DFT results

| Formula | System | Functional | Remark | Result |
|---|---|---|---|---|
| dried amorphous SiO2, with strained, exposed Si and 1.4 free OH per nm² | N atom (in C4H13N2Si; bonded to 2 C and Si; one of 2 alike) of reacted SiH(NMe2)3 (split into C4H13N2Si (on O) and C2H6N (on Si)), coverage 0.69 per nm² | r²SCAN ΔSCF on r²SCAN+rVV10 geometries | not checked against measurements; one small patch, and a learned potential made the glass; the surface is metastable, as it has a lower form; other products may be lower | ΔBE(N 1s) vs. N bonded to 2 C and Si in SiH(NMe2)3(g) 0.41 eV; initial-state contribution to ΔE_B(N 1s), referenced to the N site with one Si and 2 C neighbors in HSi[N(CH3)2]3(g) 0.98 eV; final-state (screening) part of the N 1s shift (relative to N bonded to 2 C and Si in gaseous SiH(NMe2)3) -0.57 eV |
| wurtzite aluminium nitride | vacant N site adjacent to Ga incorporated on the Al sublattice, charge +1, atom: N with 3 Al at 1.88 to 1.90 Å and 1 Ga at 1.96 Å, 2.0 Å from the defect | r²SCAN ΔSCF | such values missed their lab check | N 1s XPS chemical shift relative to the defect-free host 0.43 eV; N 1s BE shift due to initial-state effects, relative to the perfect lattice 0.71 eV; final-state contribution to the N 1s core-level shift relative to the perfect crystal -0.28 eV |